[r²SCAN] chalcopyrite CuGaS2 [I-42d]: density = 4.41 g/cm^3, energy above the lowest-energy combination of other phases = -68 meV per atom, E_coh = 3.87 eV per atom [experiment: density 4.29 g/cm³ (chalcopyrite)]
[r²SCAN] Mn3Co4Si (manganese cobalt silicide) [Im-3m]: B0 = 221 GPa
[r2SCAN+rVV10] YAlSe3 (yttrium aluminum selenide) [Ama2], (010)-oriented surface: specific surface energy = 0.08 J/m²
[r2SCAN+U] Mn3(P2O7)2 [P2_1/c]: density = 3.34 g/cm^3, energy above the lowest-energy combination of other phases = 24 meV per atom
[r2SCAN+rVV10] (ClOF2)(PF6) [Pna21]: heat of formation = -1.85 eV per atom
[r²SCAN] La3GaO6 (lanthanum gallium oxide) [Cmc2_1]: total magnetic moment per atom = 0.00 μB/atom
[r2SCAN+rVV10] Ni-Au-Sn compound NiAuSn [P6_3/mmc]: density = 12.82 g/cm^3, energy above the lowest-energy combination of other phases = 193 meV per atom, E_coh = 4.00 eV per atom, D(EF) = 0.30 per eV per atom
[PBEsol+DMFT at 600 K] Ti8N5 (titanium nitride) [R-3m], double counting: following, bands: pbesol, kelvin: 600: minimum of the magnetic-ion character at the VBM and at the CBM (DMFT, 0 if gapless or if the gap is set by a wide band) = 0.00 %